With PBEsol, we obtain for the band of the rock of CH2 bonded to C and N (mixed with the rock of CH3 bonded to C; 2 modes per cell) at the reacting site after the step O-H* + SiMe3(NEt2) → O-SiMe2(NEt2)* + CH4 on α-cristobalite SiO2(101) with a single-silanol density of 4.9 nm⁻² (computational cell 1.6 nm² in area) (remark: such values missed their lab check in r2SCAN+rVV10; the product may have lower forms) an intensity-weighted ⟨ν̃_harm⟩ of 768 1/cm.